1. CoSiO3 in Pbca, orthorhombic: HSE06 computed Eg 4.3 eV
2. HgCdTe2 in Pnma: HSE06 computed Eg 1.2 eV
3. CaPtO3 in Pnma: HSE06 computed Eg 2.2 eV
4. Ni6La5 in Cmmm, orthorhombic: r2SCAN computed Eg 0.0 eV
5. Pt3Rh2Se10 in P-3m1: HSE06 computed Eg 0.0 eV
6. Y3LaK4Te8 in R-3m, rhombohedral: r2SCAN+rVV10 computed Eg 1.7 eV
7. MnBi2SbO8 in Cmmm, orthorhombic: HSE06 computed Eg 0.0 eV
8. NpKCs2F6 in R-3m, rhombohedral: HSE06 computed Eg 2.5 eV
9. SrVCoAs2 in I-4m2: r2SCAN computed Eg 0.0 eV
10. Cr3S4-type FeTi2S4 in C2/m: HSE06 computed Eg 0.4 eV
11. C8H5F3N2 in P3_2, trigonal: HSE06 computed Eg 4.2 eV
12. PdCoSc2 in Fm-3m, cubic: r2SCAN computed Eg 0.0 eV
13. Al2V8Nb in C2/m, monoclinic: r2SCAN computed Eg 0.0 eV
14. SnSmLi in P6_3mc, hexagonal: HSE06 (remark: 4f levels left out) computed Eg 0.0 eV
15. K3EuB2O6 in Pnnm, orthorhombic: HSE06 computed Eg 2.8 eV
16. C12H11IO in P-1: HSE06 computed Eg 4.5 eV